Computed values

Q: What does harmonic transition-state theory on r2SCAN+rVV10//rev-vdW-DF2 give for the reaction Rh(CH2CHCHCH2)(Cp)* → Rh(CH2CHCHCH2)* + (Cp)* on Rh(211) precovered with 7.3 CO per nm² (surface cell area 1.78 nm²) (remark: the same calculation in rev-vdW-DF2 missed its lab check on clean surfaces' barriers; DFT didn't follow the whole path; the slab's lower magnetic state isn't used; may be too fast, as any rise to the separated fragments isn't counted)?
A: The log10 of the forward rate constant in s⁻¹ at 200 °C is -6.1, the log10 of the forward rate constant in s⁻¹ at 300 °C is -2.8, the log10 of the forward rate constant in s⁻¹ at 400 °C is -0.4 and the log10 of the unblocked reaction probability per gas-surface encounter at 300 °C (no blocking by the layer) is 0.0.

Task: estimate the harmonic transition-state theory on rev-vdW-DF2 result for the reaction RuH* → Ru* + H* on Al/Ru-terminated RuAl(110) (remark: this method missed its lab check on barriers).
Answer: log10 of the forward rate constant in s⁻¹ at 200 °C 13.0, log10 of the forward rate constant in s⁻¹ at 300 °C 13.1, log10 of the forward rate constant in s⁻¹ at 400 °C 13.1 and log10(k_rev/s⁻¹) at 300 °C, per site at unit coverages 10.0

Q: What does harmonic transition-state theory on rev-vdW-DF2 give for CH3CH2I* → C2H5* + I* on Mo(110) precovered with 1.8 CH2CHCHCH2/nm² (surface cell area 1.12 nm²) (remark: this method missed its lab check on clean surfaces' barriers; the layer has a lower arrangement that the search missed; the saddle is mainly another motion than the bond's breaking; further bonds break past the saddle)?
A: The log10 of the forward rate constant in s⁻¹ at 200 °C is 11.4, the log10 of the forward rate constant in s⁻¹ at 300 °C is 11.7, the log10 of the forward rate constant in s⁻¹ at 400 °C is 11.8 and the log10(k_rev/s⁻¹) at 300 °C, per site at unit coverages is -6.2.

Q: What does harmonic transition-state theory on rev-vdW-DF2 give for dissociation of adsorbed Al(CH3)Cl into adsorbed AlCl and CH3 on the (101) surface of θ-CuAl2, Al/Cu-terminated (remark: this method missed its lab check on barriers)?
A: The log10 of the forward rate constant in s⁻¹ at 200 °C is 5.0, the log10 of the forward rate constant in s⁻¹ at 300 °C is 6.2, the log10 of the forward rate constant in s⁻¹ at 400 °C is 7.0 and the log10(k_rev/s⁻¹) at 300 °C, per site at unit coverages is 7.0.

Task: estimate the harmonic transition-state theory on RPBE//rev-vdW-DF2 result for the decomposition CH3OH* → CH3* + OH* at 1.8 PhEt nm⁻² precoverage on Ru(10-15) (1.69 nm² cell, PhEt: ethylbenzene) (remark: only an estimate, as no saddle converged; the reactant is unbound in this method, so this means little).
Answer: log10 of the forward rate constant in s⁻¹ at 200 °C -0.6, log10 of the forward rate constant in s⁻¹ at 300 °C 1.8 and log10 of the forward rate constant in s⁻¹ at 400 °C 3.5

Q: What does harmonic transition-state theory on optB88-vdW//rev-vdW-DF2 give for the reaction Ir(EtCp)(chd)* → Ir(chd)* + (EtCp)* on Ir(211) precovered with 7.7 NH per nm² (1.82 nm² cell, chd: 1,3-cyclohexadiene) (remark: the same calculation in rev-vdW-DF2 missed its lab check on clean surfaces' barriers; an adsorbate's ring lies on the surface, and has nearly left its metal; may be too fast, as any rise to the separated fragments isn't counted)?
A: The log10 of the forward rate constant in s⁻¹ at 200 °C is 9.3, the log10 of the forward rate constant in s⁻¹ at 300 °C is 10.1 and the log10 of the forward rate constant in s⁻¹ at 400 °C is 10.6.

Q: What does harmonic transition-state theory on r2SCAN+rVV10//rev-vdW-DF2 give for the surface reaction CCHCHCC* → CHCHC* + C2* on η2 CuAl(001) (Al/Cu termination, b < c < a setting) (remark: the same calculation in rev-vdW-DF2 missed its lab check on barriers)?
A: The log10 of the forward rate constant in s⁻¹ at 200 °C is -5.1, the log10 of the forward rate constant in s⁻¹ at 300 °C is -2.0, the log10 of the forward rate constant in s⁻¹ at 400 °C is 0.1 and the log10(k_rev/s⁻¹) at 300 °C, per site at unit coverages is 8.0.

Q: What does harmonic transition-state theory on rev-vdW-DF2 give for dissociation of adsorbed Mo(CO)6 into adsorbed Mo(CO)5 and CO on the Si-terminated (112) surface of tetragonal MoSi2 carrying 6.1 Cl atoms per nm² (surface cell area 1.65 nm²) (remark: this method missed its lab check on clean surfaces' barriers; the surface itself rearranges; the search may have missed a lower arrangement of the layer; may include a further rebuilding of the surface; may be too fast, as any rise to the separated fragments isn't counted)?
A: The log10 of the forward rate constant in s⁻¹ at 200 °C is -3.2, the log10 of the forward rate constant in s⁻¹ at 300 °C is -0.3, the log10 of the forward rate constant in s⁻¹ at 400 °C is 1.8 and the log10 of the unblocked reaction probability per gas-surface encounter at 300 °C (no blocking by the layer) is -13.0.

Task: estimate the harmonic transition-state theory on optB88-vdW//rev-vdW-DF2 result for the dissociation of adsorbed SiHF2 into adsorbed SiHF and F on the Si/Ti-terminated Ti5Si3(0001) surface (remark: the same calculation in rev-vdW-DF2 missed its lab check on barriers; the program warned about an electronic state; the barrier may be too low, as DFT didn't follow the whole path).
Answer: log10 of the forward rate constant in s⁻¹ at 200 °C 8.6, log10 of the forward rate constant in s⁻¹ at 300 °C 9.4, log10 of the forward rate constant in s⁻¹ at 400 °C 9.9 and log10(k_rev/s⁻¹) at 300 °C, per site at unit coverages 2.3

Q: What does harmonic transition-state theory on r2SCAN+rVV10//rev-vdW-DF2 give for CHCHCHCHCH(ads) → CHCHCHCHC(ads) + H(ads) on the Pt(111) surface (remark: the same calculation in rev-vdW-DF2 missed its lab check on barriers)?
A: The log10 of the forward rate constant in s⁻¹ at 200 °C is 9.8, the log10 of the forward rate constant in s⁻¹ at 300 °C is 10.4, the log10 of the forward rate constant in s⁻¹ at 400 °C is 10.9 and the log10(k_rev/s⁻¹) at 300 °C, per site at unit coverages is 6.8.

Q: What does harmonic transition-state theory on optB88-vdW//rev-vdW-DF2 give for the reaction Co(EtCp)2* → Co(cyclo[C(CHCH3)CHCHCHCH])(EtCp)* + H* on Si-terminated CoSi2(111) precovered with 2.0 (EtCp) per nm² (surface cell area 1.49 nm²) (remark: the same calculation in rev-vdW-DF2 missed its lab check on clean surfaces' barriers; the layer rearranges into a higher form than its reference, and a lower one may exist; the search may have missed a lower arrangement of the layer; may be too fast, as any rise to the separated fragments isn't counted)?
A: The log10 of the forward rate constant in s⁻¹ at 200 °C is -4.1, the log10 of the forward rate constant in s⁻¹ at 300 °C is -1.2, the log10 of the forward rate constant in s⁻¹ at 400 °C is 0.8 and the log10 of the unblocked reaction probability per gas-surface encounter at 300 °C (no blocking by the layer) is -10.0.

Task: estimate the harmonic transition-state theory on rev-vdW-DF2 result for the reaction NH3* + Br* → NH2* + HBr* on Hf/N-terminated HfN(100) (remark: this method missed its lab check on barriers; freeing the products takes more than this barrier; only an estimate, as no saddle converged; a reactant or product has no intact minimum).
Answer: log10 k_fwd (s⁻¹ per site, unit coverages) at 200 °C -9.3, log10 k_fwd (s⁻¹ per site, unit coverages) at 300 °C -5.7 and log10 k_fwd (s⁻¹ per site, unit coverages) at 400 °C -3.1

Task: estimate the harmonic transition-state theory on optB88-vdW//rev-vdW-DF2 result for the reaction SiI* + H* → HI* + Si* on Si-terminated TaSi2(10-12) precovered with 7.9 Si per nm² (surface cell area 1.53 nm²) (remark: the same calculation in rev-vdW-DF2 missed its lab check on clean surfaces' barriers; the surface itself rearranges).
Answer: log10 k_fwd (s⁻¹ per site, unit coverages) at 200 °C 3.4, log10 k_fwd (s⁻¹ per site, unit coverages) at 300 °C 5.2 and log10 k_fwd (s⁻¹ per site, unit coverages) at 400 °C 6.5

Task: estimate the harmonic transition-state theory on RPBE//rev-vdW-DF2 result for the reaction Ti(N(CH3)2)2Cl2* → Ti(N(CH3)2)2Cl* + Cl* on Si-terminated C54-TiSi2(111) precovered with 5.1 I per nm² (surface cell area 1.36 nm²) (remark: the barrier may be too high, as the path starts above the reactants' lowest state; the layer rearranges into a higher form than its reference, and a lower one may exist; may be too fast, as any rise to the separated fragments isn't counted; the reactant is unbound in this method, so this means little).
Answer: log10 of the forward rate constant in s⁻¹ at 200 °C 4.0, log10 of the forward rate constant in s⁻¹ at 300 °C 5.4 and log10 of the forward rate constant in s⁻¹ at 400 °C 6.4

Task: estimate the harmonic transition-state theory on optB88-vdW//rev-vdW-DF2 result for the reaction Ni(iPr-amd)2* → Ni(CH3CH(CH3)NC(CH3)NC(CH3)CH3)(iPr-amd)* + H* on Al/Ni-terminated NiAl(110) precovered with 21.9 Ni per nm² (1.64 nm² cell, iPr-amd: N,N'-diisopropylacetamidinate) (remark: the same calculation in rev-vdW-DF2 missed its lab check on clean surfaces' barriers; the program warned about an electronic state; may be too fast, as any rise to the separated fragments isn't counted).
Answer: log10 of the forward rate constant in s⁻¹ at 200 °C 1.3, log10 of the forward rate constant in s⁻¹ at 300 °C 3.3 and log10 of the forward rate constant in s⁻¹ at 400 °C 4.8